tetragonal Hf2SbN2 in I4/mmm, tetragonal by PBE → magnetic moment 0.00 μB per atom
monoclinic La4UReRu in Cc, monoclinic by r2SCAN → formation energy -0.11 eV per atom
monoclinic BaAsS3 in P21/c, monoclinic by r2SCAN → electronic permittivity by r2SCAN 4.75
tetragonal NaTlI2 in I4/mcm, tetragonal by LDA → volume 32.3 Å³ per atom
AcAs in Fm-3m by r2SCAN+rVV10 → magnetic moment 0.00 μB per atom
tetragonal RuO2 in P42/mnm, tetragonal by r2SCAN → largest atomic moment 0.75 μB, magnetisation 0.00 T, size of the spin polarisation at Fermi level 0.0 %, lead of parallel spins over the best other order -31 meV per magnetic atom
orthorhombic ScNi3B2 in Imma, orthorhombic by r2SCAN, from the Fermi surface → mean plasma frequency 3.54 eV
ReTc5Sn2As12 in Cmc21, gap: HSE06, wavelength: 2000, thickness: 500 by r2SCAN+rVV10 with independent particles and HSE06's gap → spread of the onset of absorption between polarisations 0.15 eV, absorption coefficient at 2000 nm 0.00 per μm, limiting solar efficiency of a film 500 nm thick 25.5 %, electronic permittivity by independent particles 22.45